Crystal & Space group & Case & Method & Result & observed \\
\hline
YCuBr$_4$ & I4$_1$/a, tetragonal & - & r2SCAN+rVV10 & density 5.06 g/cc; E$_{coh}$ 3.88 eV per atom & - \\
La$_4$O$_4$Se$_3$ & Cm, monoclinic & no spin & r2SCAN+rVV10 & density 6.15 g/cc; E$_{coh}$ 6.47 eV per atom & La4O4Se3 (Amm2): density 6.18 g/cm³ (X-ray density) \\
InGaS2 & I4/mcm & - & r2SCAN+rVV10 & density 4.54 g/cc; E$_{coh}$ 3.42 eV per atom & - \\
Li$_3$AuSe$_2$ & Ibam, orthorhombic & - & r2SCAN & density 5.33 g/cc; decomposition energy (negative if stable) 2 meV per atom; E$_{coh}$ 3.29 eV per atom & - \\
NaAu$_3$Zn$_2$ & P6/mmm, hexagonal & - & PBE & density 10.35 g/cc; decomposition energy (negative if stable) 19 meV per atom; E$_{coh}$ 2.33 eV per atom; density of states at the Fermi level 0.43 per eV per atom & - \\
BaCu$_2$PdO$_4$ & P4/mmm, tetragonal & - & r2SCAN & density 5.83 g/cc; E$_{coh}$ 4.35 eV per atom; density of states at the Fermi level 0.265 per eV per atom & - \\
Mn$_3$Ni$_2$PtSb$_3$ & P3m1, trigonal & - & r2SCAN & density 8.62 g/cc; decomposition energy (negative if stable) 10 meV per atom; E$_{coh}$ 4.04 eV per atom; density of states at the Fermi level 0.29 per eV per atom & - \\
Cs$_2$LiScF$_6$ & Fm$\bar{3}$m, cubic & - & r2SCAN & density 4.44 g/cc; decomposition energy (negative if stable) 36 meV per atom; E$_{coh}$ 4.78 eV per atom & - \\
Tl$_{10}$SeI$_8$ & P31m, trigonal & - & PBE & density 6.16 g/cc; decomposition energy (negative if stable) 41 meV per atom; E$_{coh}$ 2.34 eV per atom & - \\
Si$_2$C$_8$PO$_4$(PO$_4$) & P3, trigonal & - & r2SCAN+rVV10 & density 2.05 g/cc; decomposition energy (negative if stable) 116 meV per atom; E$_{coh}$ 6.52 eV per atom; density of states at the Fermi level 0.00 per eV per atom & - \\
chlorine oxide trifluoride & P2$_1$2$_1$2$_1$, orthorhombic & - & r2SCAN+rVV10 & density 2.63 g/cc; decomposition energy (negative if stable) 6 meV per atom; E$_{coh}$ 1.96 eV per atom & - \\
PdAu$_2$Bi$_3$ & P6$_3$22, hexagonal & - & r2SCAN & density 12.66 g/cc; E$_{coh}$ 3.08 eV per atom; density of states at the Fermi level 0.394 per eV per atom & - \\
CsPuCl$_6$ & Pmmn, orthorhombic & - & r2SCAN & density 3.38 g/cc; decomposition energy (negative if stable) 30 meV per atom; E$_{coh}$ 3.39 eV per atom & - \\
Mg(PO$_2$F$_2$)$_2$·2H$_2$O & P$\bar{1}$, triclinic & - & r2SCAN+rVV10 & density 2.43 g/cc; decomposition energy (negative if stable) 10 meV per atom; E$_{coh}$ 4.52 eV per atom & - \\
TiFeCoSn & P4/nmm & - & r2SCAN & density 8.28 g/cc; E$_{coh}$ 4.58 eV per atom; density of states at the Fermi level 0.359 per eV per atom & - \\
K$_2$Eu(CO$_3$)$_2$ & R$\bar{3}$m, rhombohedral & - & r2SCAN & density 3.57 g/cc; decomposition energy (negative if stable) 10 meV per atom; E$_{coh}$ 5.41 eV per atom & - \\
Dy$_4$Te$_3$S$_4$ & C2/m, monoclinic & - & r2SCAN & density 6.32 g/cc & - \\
U$_2$RuSb$_4$ & P$\bar{4}$m2, tetragonal & - & r2SCAN+rVV10 & density 9.91 g/cc; decomposition energy (negative if stable) 79 meV per atom; E$_{coh}$ 4.71 eV per atom; density of states at the Fermi level 0.73 per eV per atom & - \\
TiTaS$_4$ & P2/m, monoclinic & - & r2SCAN+rVV10 & density 5.10 g/cc; decomposition energy (negative if stable) -5 meV per atom; E$_{coh}$ 5.63 eV per atom; density of states at the Fermi level 0.37 per eV per atom & - \\
BaSn2 & P-3m1 & - & r2SCAN & density 5.77 g/cc; decomposition energy (negative if stable) -51 meV per atom; E$_{coh}$ 3.55 eV per atom; density of states at the Fermi level 0.04 per eV per atom & - \\
W$_2$CoNiSi$_2$ & Ama2, orthorhombic & - & r2SCAN & density 12.45 g/cc; E$_{coh}$ 6.16 eV per atom; density of states at the Fermi level 0.46 per eV per atom & - \\
K$_2$Be$_5$H$_{12}$ & P1, triclinic & no spin & r2SCAN & density 1.15 g/cc; E$_{coh}$ 2.76 eV per atom & - \\
PaPtTl & F-43m & - & PBEsol & density 14.39 g/cc; density of states at the Fermi level 0.57 per eV per atom & - \\
Nb$_4$ReRu$_3$ & Im$\bar{3}$m, cubic & - & PBE & density 11.12 g/cc; decomposition energy (negative if stable) 10 meV per atom; E$_{coh}$ 7.21 eV per atom; density of states at the Fermi level 1.15 per eV per atom & - \\